DFT results

PtAu (R-3m); PBEsol; electron-phonon resistivity at 300 K: 3.9 μΩ cm; vs measured: Au0.5Pt0.5 (alloy): resistivity = 43.5 μΩ cm (quenched single-phase solid solution, approximate maximum near 50% Au)
S2 Se1 Y2 (#71), on the lattice of Sc2S2Se; HSE06; theoretical bandgap energy: 1.95 eV